| crystal | case | functional | remark | average tilt of the tails away from the perpendicular to the surface [°] |
|---|---|---|---|---|
| unpassivated (110) face of rutile-structured SnO2 | ordered monolayer of the carboxylic acid C9H18O2 (R-COOH → RCOO* + H*, R = octyl, H* on a surface anion), coverage 3.11 molecules nm⁻², 2 per surface cell | rev-vdW-DF2 | this kind of calculation missed its lab check; sensitive to the slab's thickness; such tilts were far too large | 56 |